Simulation summary

La$_{2}$AsO$_{2}$ (space group I4/mmm) by DFT (PBEsol) -> V/N 20.7 Å^3/atom
BiNi2GaO6 (space group R3) by PBE+U -> formation energy from the elements -1.51 eV/atom
ZnMgGe$_{2}$O$_{6}$ (space group R3) by r2SCAN meta-GGA (remark: doubtful: it includes the strain energy of another functional's geometry) -> formation energy from the elements -2.05 eV/atom
Sn$_{8}$Ag$_{5}$Au$_{3}$ (space group Pm) by DFT (PBEsol) -> mean bond length between the Ag site and its 8 nearest neighbours 2.838 Å
ThAsTe (space group P4/nmm) by DFT (PBEsol) -> DOS near E$_{F}$ (about ±0.2 eV) 0.293 states/eV per atom, Hill shear modulus 39.39 GPa, E$_{Hill}$ 102.2 GPa, elastic modulus C$_{11}$ 127.3 GPa, elastic modulus C$_{12}$ 62.32 GPa, elastic modulus C$_{13}$ 63.73 GPa
ScSb3Se3Te3 (space group R3m) by SevenNet-0+D3(BJ) (machine-learned potential) -> bulk modulus 41 GPa
Hf3TiO8 (space group Amm2) by DFT (PBEsol) (remark: doubtful) -> hole eff. mass (directional harmonic avg.) 1.523 mₑ
MoWSTe$_{3}$ (space group Imm2) by rev-vdW-DF2 -> hole eff. mass (directional harmonic avg.) 0.632 mₑ
Ge2As2Te5 (space group P-3m1), +2.4% biaxial strain in the (0001) plane, other dimensions held by rVV10 -> total energy per atom referenced to zero strain 10.76 meV per atom, average of the two in-plane principal stresses (tension taken as positive) 2.339 GPa
NiO, atomically thin sheet by DFT-LDA -> workfunction 5.37 eV
SnPbBa$_{2}$O$_{6}$ (space group P4/mmm) by MACE-MPA-0 (machine-learned potential) -> elastic modulus C$_{44}$ 59.79 GPa, ν$_{H}$ 0.260, longitudinal wave velocity of the polycrystalline aggregate 5.266 km s⁻¹, v$_{t}$ (polycrystal) 2.999 km s⁻¹, Debye characteristic temperature from elastic data 397.6 K
Na$_{4}$BN$_{2}$Cl (space group P4/mmm) by DFT (PBEsol) -> crystallographic density D$_{x}$ 1.337 g/cc, average nearest-neighbour interatomic distance 2.066 Å, lattice constant a 4.792 Å, cell parameter along the c axis 8.993 Å, mean bond length between the Na site and its 2 nearest neighbours 2.402 Å